Within DFT (PBEsol), As_Si (5-fold site) in Y2NbIr4Si3 [P-4m2] (on 1 of 12 sublattice sites) is found to have a substitution energy of 0.90 eV. Pt6NbAl8 [Cm] (middle impurity pair) was studied in DFT (PBEsol), where its density of states within about 0.4 eV of the Fermi level equals 0.311 states/eV per atom and its interaction energy of the pair (negative for attraction) equals -0.799 eV. Vac_Ga^{0} (site 6 of 8) in Ga8As3Sb5 [P1] (32-atom supercell, referenced to the pure elements) was studied in DFT (PBEsol), where its formation energy equals 2.24 eV. Vac_Pt^{0} (site 6 of 7) in Pt11In5 [P2/m] (simulation box of 32 atoms) was studied in WC, where its density of states within about 0.4 eV of the Fermi level equals 0.448 states/eV per atom. Within DFT (r2SCAN), Sc_La^{0} (site 2 of 2) in La3Y12Sc [P4/mmm] (32-atom supercell, referenced to the pure elements) is found to have a formation energy of 0.10 eV. A (11-20)-oriented surface of FeCo5Pd2 [P3m1] (5.1 Å thick film) was studied in DFT (PBEsol), where its density of states within about 0.2 eV of the Fermi level equals 1.008 states/eV per atom, its spin polarisation near the Fermi level equals -64.85 % and its largest spin moment on one atom equals 2.976 μB. Vac_Ta^{0} in Cs2TaBr6 [Fm-3m] (simulation box of 36 atoms) was studied in DFT (PBEsol), where its density of states within about 0.4 eV of the Fermi level equals 0.540 states/eV per atom. Within DFT (r2SCAN), FeCo6Ni2 [Immm] is found to have a formation energy of -0.01 eV/atom. A (101)-oriented surface of Sc4TiIn5 [P4/mmm] (9.3 Å thick film) was studied in r²SCAN+rVV10 (remark: doubtful), where its density of states within about 0.2 eV of the Fermi level equals 0.616 states/eV per atom, its spin polarisation near the Fermi level equals 2.03 % and its largest spin moment on one atom equals 0.753 μB. Sc2RhPd [P4/mmm] was studied in DFT (PBEsol), where its formation energy equals -0.94 eV/atom. Within MS-B86bl, a (10-10)-oriented surface of PtB (platinum monoboride) [P-3m1] (8.0 Å thick film) (remark: doubtful) is found to have a work function of 5.26 eV. Within r²SCAN+rVV10, a neutral W vacancy in WCl4 [C2/m] (40-atom cell) (remark: doubtful) is found to have a largest spin moment on one atom of 0.310 μB.